Computed values

trigonal BaMg2Bi2(0001) on a hexagonal MoSe2(0001) substrate, lattice match 2 by r²SCAN+rVV10 → ideal work of separation 0.402 J m-2, shortest nearest-neighbor distance across the interface 2.90 Å, interfacial dipole -0.0850 eV
cubic YMg(110) on a cubic BN(110) substrate by r²SCAN+rVV10 → shortest nearest-neighbor distance across the interface 2.14 Å, interfacial dipole -0.907 eV